harmonic transition-state theory on RPBE//rev-vdW-DF2 predicts that CH$_{3}$CH(CH$_{3}$)OH(a) → CH$_{3}$CH(CH$_{2}$)OH(a) + H(a) on the Rh(111) surface with a preadsorbed chlorine density of 6.0 atoms/nm² (periodic surface cell of 1.01 square nanometres) (remark: may be too fast, as any rise to the separated fragments isn't counted; the reactant is unbound in this method, so this means little) has a log10(k$_{1}$/s⁻¹), forward step, T = 200 °C of 0.7, a log10(k$_{1}$/s⁻¹), forward step, T = 300 °C of 2.6 and a log10(k$_{1}$/s⁻¹), forward step, T = 400 °C of 3.9.
harmonic transition-state theory on r²SCAN+rVV10//rev-vdW-DF2 gives the surface reaction HCOOH_ads → CHOH_ads + O_ads on Mo(321) with 1.2 × 10¹⁴ cm⁻² of preadsorbed C$_{6}$H$_{6}$ (periodic surface cell of 1.67 square nanometres) (remark: the same calculation in rev-vdW-DF2 missed its lab check on clean surfaces' barriers) a log10(k$_{1}$/s⁻¹), forward step, T = 200 °C of 7.5, a log10(k$_{1}$/s⁻¹), forward step, T = 300 °C of 8.4, a log10(k$_{1}$/s⁻¹), forward step, T = 400 °C of 9.1 and a common logarithm of the rate constant of the back reaction in s⁻¹ per site, at 300 °C and unit coverages of -2.5.
harmonic transition-state theory on rev-vdW-DF2 predicts that the reaction Ir(MeCp)(chd)* → Ir(cyclo[C(CH2)CHCHCHCH])(chd)* + H* on Ir(211) precovered with 7.7 O per nm² (1.82 nm² cell, chd: 1,3-cyclohexadiene) (remark: this method missed its lab check on clean surfaces' barriers; an adsorbate's ring lies on the surface, and has nearly left its metal; an adsorbed state may be short-lived; may be too fast, as any rise to the separated fragments isn't counted) has a log10(k$_{1}$/s⁻¹), forward step, T = 200 °C of 1.4, a log10(k$_{1}$/s⁻¹), forward step, T = 300 °C of 3.3 and a log10(k$_{1}$/s⁻¹), forward step, T = 400 °C of 4.7.
harmonic transition-state theory on rev-vdW-DF2 predicts that the reaction Ru(dmbd)(CO)3* + O* → Ru(CH3C(CH2)C(CH2)CH2)(CO)3* + OH* on Ru(10-15) (dmbd: 2,3-dimethylbutadiene) (remark: this method missed its lab check on barriers) has a log10 of the forward rate constant in site⁻¹ s⁻¹ at 200 °C and unit coverages of -2.9, a log10 of the forward rate constant in site⁻¹ s⁻¹ at 300 °C and unit coverages of -0.1, a log10 of the forward rate constant in site⁻¹ s⁻¹ at 400 °C and unit coverages of 1.8 and a common logarithm of the rate constant of the back reaction in s⁻¹ per site, at 300 °C and unit coverages of 0.8.